Simulation summary

r2SCAN+rVV10 predicts that a single Ga adatom on Au(100) has a shortest adatom–Au bond length at the saddle point of the hop with the lowest activation energy of 2.49 Å, an adatom height at the transition state of the easiest hop, relative to the clean surface's outermost atom of 1.94 Å, a Bader charge in the transition state (TS) of the easiest hop of 0.56 e and a Hirshfeld spin moment (absolute value) of the diffusing adatom at the top of the lowest hopping barrier of 0.00 μ_B.